{"compound": "Ba2Mn2CuAs3", "space_group": "P63/mmc, no. 194", "method": "DFT-r2SCAN", "volume [Å³/atom]": 25}
{"compound": "Yb2Hg", "space_group": "Pnma, no. 62", "method": "PBEsol, quasi-harmonic to first order", "mean linear thermal expansion at 300 K by PBEsol [10⁻⁶/K]": 18.6, "mean Grüneisen parameter at 300 K by PBEsol": 1.19, "thermal pressure coefficient at 300 K by PBEsol [MPa/K]": 1.89}